DFT results

clean GaP(001)-2×4 with mixed dimers, reaction H2S(g) → SH* + H* (dissociative adsorption; SH goes to the Ga atom and H to the P atom) at the two atoms of one dimer (bare Ga and bare P), 2.36 nm² cell by HSE06-D3(BJ)//r²SCAN+rVV10 (remark: its k-points omit Γ, so the gap may be too wide) -> calculated HOMO–LUMO gap of the thin slab before reaction (including surface states) 1.94 eV, energy of the slab's highest occupied state with respect to vacuum prior to reaction -5.05 eV, vacuum-aligned lowest empty level of the slab before the surface reaction -3.12 eV, calculated thin-slab Eg at the TS including surface states 1.95 eV, calculated E_LUMO − E_HOMO of the thin slab with the products on the surface (surface states counted) 1.92 eV
an O vacancy near the interface of Al2SiO5 on GaN(0001), 0.8 Å into the amorphous Al2SiO5 from interface 1, the Ga face, (0001), of GaN against Al2SiO5, total charge 0, reaction: the O vacancy + H2 → 2 H on its cations by RPBE + transition-state theory with a kT/h prefactor (remark: one path at one site in one model; not checked against measurements) -> log10(k_rev/s⁻¹) with zero-point energy correction at 125 °C -1.8, log10(k_rev/s⁻¹) with zero-point energy correction at 400 °C 4.4
amorphous oxide with a metal composition of In:Ga:Zn = 4:1:1, O atom (bonded to 3 In; 3.05 Å from the defect) at an O vacancy (charge 0; the missing O was bonded to 3 In; nearest metals In at 1.7 Å, In at 2.1 Å, In at 2.5 Å, In at 3.1 Å and In at 3.1 Å) by DFT-r2SCAN (remark: such values missed their lab check; a learned potential made the glass; it may ionize in a larger cell) -> ¹⁷O QCC (C_Q) 4.54 MHz, quadrupolar asymmetry parameter ηQ 0.28
IGZO (InGaZnO4) [No. 10], nearest-neighbor Mg_Zn–Li_Zn pair, Ga and Zn ordered in rows, charge +1, spin 1, about Cs symmetry, nucleus: In with 6 O at 2.15 to 2.26 Å, 3.1 Å from the atom with the most spin, mean of 2 alike by DD-PBE0 on HSE06 geometries -> quadrupolar coupling constant CQ of ¹¹⁵In 204 MHz, spin density integrated over the atom's Voronoi cell -0.003 electrons
clean c-TaN(100) with a distorted structure, surface Ta atom (bonded to 5 N, and to F of the adsorbate; 0.5 Å below the adsorbate-free surface's top heavy atom; one of 2 alike) beside reacted CF2 (split into C (on N and Ta) and 2 × F (on Ta)), surface coverage 0.65 nm⁻² by PBEsol ΔSCF on r²SCAN+rVV10 geometries (remark: its lab check passed, but had no case like this; the thin slab distorts; the surface is metastable, as it has a lower form; the slab is probably too thin, so it may be 0.4 eV off; its calibration, in a metal, may not carry over; other products may be lower) -> Ta 4f7/2 core-level binding energy relative to EF (calibrated against one experimental peak) 24.12 eV
the reaction MoO2Br2* + Si* → MoO2Br* + SiBr* on Si-terminated Mo3Si(110) precovered with 17.7 Si per nm², 1.35 nm² cell by RPBE//rev-vdW-DF2 (remark: the surface itself rearranges; the layer rearranges into a higher form than its reference, and a lower one may exist; the search may have missed a lower arrangement of the layer; a lower path, on which other bonds change too, may exist) -> ETS − E(separately adsorbed products) 1.42 eV, difference in gas-referenced transition-state energy between the covered and clean surfaces (covered − clean) 1.03 eV
low quartz (silica), nearest-neighbor Cu_i–Ge_Si pair, charge 0, spin 1/2, about C1 symmetry, nucleus: O with 1 Si at 1.60 Å and 1 Ge at 1.76 Å, 3.75 Å from the atom with the most spin by DFT-HSE06 (remark: this charge is never the stable one) -> ¹⁷O principal hyperfine coupling constant (smallest in magnitude) -15.2 MHz, principal component of A(¹⁷O) with the second-largest magnitude -15.4 MHz, ¹⁷O principal hyperfine coupling constant (largest in magnitude) -26.3 MHz, core spin-polarisation contribution to A_iso(¹⁷O) 2.33 MHz
0.25 ML O(fcc)/Ir(111)-(2×2), C atom (in C5H4N; bonded to H and 2 C; one of 3 alike) of reacted pyridine (split into C5H4N (on Ir and O) and H (on Ir)), surface coverage 0.98 nm⁻² by r²SCAN ΔSCF on r²SCAN+rVV10 geometries (remark: not checked against measurements; other products may be lower) -> core-level C 1s binding-energy shift (relative to C bonded to H and 2 C in gaseous pyridine, a mean over 3 such atoms, after adding the adsorbate-free surface's work function) -1.21 eV, initial-state part of the C 1s shift (relative to C bonded to H and 2 C in gaseous pyridine, a mean over 3 such atoms, after adding the adsorbate-free surface's work function) 0.97 eV, final-state (screening) part of the C 1s shift (relative to C bonded to H and 2 C in gaseous pyridine, a mean over 3 such atoms, after adding the adsorbate-free surface's work function) -2.18 eV
V at the Rh(111)/α-Al2O3(0001) coincidence interface with Al-terminated α-Al2O3, areal solute density 1/0.75 nm⁻², commensurate 3:1 surface cells, θ = 30°, ε(Al2O3) = -2.2%, -2.2% by DFT-r2SCAN (remark: this method missed its lab check; an idealized interface, with no sites tried inside the Al2O3; the cell's two interfaces act on each other across the thin layer; the host has moments that may be an artifact) -> change in ideal work of separation per segregant atom, Rice-Wang thermodynamic model, segregant on the Rh fracture surface (negative if embrittling) -0.06 eV, change in work of separation per unit area (solute on the Rh fracture surface) -0.01 J/m^2
isolated Lu⁰–Lu⁰ atom pair, lowest potential curve found, separated-atom asymptote set to zero by scalar-relativistic r²SCAN (remark: not checked against measurements) -> V(r = 0.9 Å) 424.7 eV, V(r = 1 Å) 251.7 eV, V(r = 1.1 Å) 153.2 eV, V(r = 1.2 Å) 95.91 eV, V(r = 1.3 Å) 60.71 eV, V(r = 1.4 Å) 38.85 eV
amorphous Al2O3 with a surface OH density of 7.2 nm⁻², N atom (in C12H31MoN4; bonded to 2 C and Mo; accepting an H bond from O) of reacted Mo(NtBu)2(NMe2)2 (turned into C12H31MoN4 (with H from the slab, on O)), surface coverage 0.45 nm⁻² by r²SCAN ΔSCF on r²SCAN+rVV10 geometries (remark: not checked against measurements; one small patch, and a learned potential made the glass; the surface is metastable, as it has a lower form; other products may be lower) -> core-level N 1s binding-energy shift relative to N bonded to 2 C and Mo in gaseous Mo(NtBu)2(NMe2)2 0.31 eV, initial-state part of the N 1s shift (relative to N bonded to 2 C and Mo in gaseous Mo(NtBu)2(NMe2)2) 1.00 eV, final-state (screening) part of the N 1s shift (relative to N bonded to 2 C and Mo in gaseous Mo(NtBu)2(NMe2)2) -0.69 eV
reaction in which HF, acting with HCl, splits the Si–O bond of Si(CH3)2(OH)–OSiH3 (a cluster model of a low-dielectric-constant organosilicate) in water, 3 extra explicit H2O, [preassociated etchant] = 1 M, associative alternative to the lowest-energy path found by ωB97M-V/C-PCM//B3LYP-D4 (remark: this method missed its lab check) -> Δ‡G at 25 °C (greatest increase from the reactants or any preceding local minimum) 64.2 kJ mol⁻¹